DFT results

optB88-vdW on rev-vdW-DF2 geometries predicts that an ordered monolayer of the carboxylic acid C12H25NO2 (R-COOH → RCOO* + ½ H2, R = 11-aminoundecyl) on bare (111)-oriented silver surface (grafting density 3.97 molecules/nm², 2 per simulation cell) (remark: not checked against measurements; noisy by about 0.05 eV) has a work function of the uncoated surface of 4.79 eV.